DFT results

NbMoO4 (010) surface in Cmmm, No. 65 by r²SCAN → r2SCAN molecular adsorption energy of H2 -0.40 eV